{"formula": "interface-adjacent O vacancy in the SiO2/4H-SiC(1-100) heterostructure", "case": "a-SiO2 side, 0.4 Å from interface 1, site with 2 Si nearest neighbors", "xc": "hybrid DFT (HSE06)", "remark": "one site in one model; this method missed its lab check", "trap energy ET − EV for the +2/0 transition, with EV of 4H-SiC [eV]": 0.38, "(+2/0) level below EC of 4H-SiC [eV]": 2.75, "(+2/0) charge transition level above the VBM of amorphous SiO2 [eV]": 2.54, "thermodynamic transition level (+2/0), energy below the conduction band minimum of amorphous SiO2 [eV]": 4.93}